{"compound": "GaAs", "system": "Ti at an interstitial site, charge +1, spin 3/2, about Td symmetry, nucleus: As with 4 Ga at 2.46 to 2.53 Å and 1 Ti at 2.85 Å, 2.85 Å from the atom with the most spin, mean of 6 alike", "method": "PBEsol on HSE06 geometries", "remark": "the isotropic part lacks core polarization; in a test radical the isotropic part was over 25% off the all-electron value", "isotropic part of the ⁷⁵As hyperfine interaction [MHz]": -2.74, "⁷⁵As anisotropic HFCC (A∥ − A_iso)/2 [MHz]": 8.54}